## Cl on O's site in amorphous InGaZnO4, at an O site originally bonded to Ga at 1.82 Å, In at 2.10 Å, In at 2.11 Å
HISS results
remark: a learned potential made the glass; not checked against measurements; one site in one model
transition level below conduction band (+1/-1): -0.55 eV

## amorphous SiO2 surface with a coverage of 4.1 OH/nm², etch step (*O)2SiF2 + Cl2(g) → (*O)SiClF2 + *OCl (Cl2 breaking the Si-O back bond; once the site has reacted with 1 HF), at the silicon atom that originally has 1.57 and 1.58 Å Si-F bonds and 1.61 and 1.61 Å Si-O bonds, losing the 1.61 Å bond, 1.45 nm² per cell
HSE06-D3(BJ)//r²SCAN+rVV10 results
remark: r2SCAN+rVV10 missed its lab check on barriers; a lower path may exist; one patch of a glass that a learned potential made; one site of one small amorphous model; the surface is metastable, as it has a lower form
activation barrier (from the adsorbed state): 3.14 eV
transition-state energy (relative to the separated reactants): 2.78 eV
reverse barrier: 1.83 eV
overall barrier (largest rise from any state to a later one): 3.14 eV

## monoclinic hafnium oxide, Sr_Hf defect, spin magnetic moments of 2 and 1 μB in charge states +2 and +1, respectively, metastable in charge state +2
HSE06 results
remark: from an extrapolated curve; such barriers missed their lab check, and real ones can be far lower
classical capture barrier from the configuration-coordinate curves (electron capture at charge +2): 2.48 eV